r2SCAN+rVV10 run on antifluorite dicalcium germanide finished: formation energy from the elements = -0.7 eV per atom
DFT (LDA) run on ZrBi (Cmcm, #63) finished: formation energy from the elements = -0.5 eV per atom
r2SCANh run on CaVSiO5 (P2_1/c, #14) finished: formation energy from the elements = -3.1 eV per atom
DFT-r2SCAN run on PaZrTc2 (Fm-3m) finished: formation energy from the elements = -0.3 eV per atom
r2SCAN+rVV10 run on Cu8Cd4Sn3OsTe8Se8 (Imm2, #44) finished: formation energy from the elements = -0.2 eV per atom
DFT-r2SCAN run on Cd2SeS (P3m1, #156) finished: formation energy from the elements = -0.8 eV per atom
DFT-r2SCAN run on Ca3PbSe4 (Pmmm, #47) finished: formation energy from the elements = -1.9 eV per atom
DFT-r2SCAN run on Mg8ZnN6 (P6_3/mcm, #193) finished: formation energy from the elements = -0.8 eV per atom
DFT-r2SCAN run on Ag13Au3 (Amm2, #38) finished: formation energy from the elements = 0.0 eV per atom
DFT-r2SCAN run on Y8Ni8RuBi7 (F-43m, #216) finished: formation energy from the elements = -0.6 eV per atom
r2SCAN+U run on PbMg7Ge8O24 (R3, #146), NSP calculation finished: formation energy from the elements = -2.3 eV per atom
DFT-r2SCAN run on Al31BN32 (P-43m, #215) finished: formation energy from the elements = -1.6 eV per atom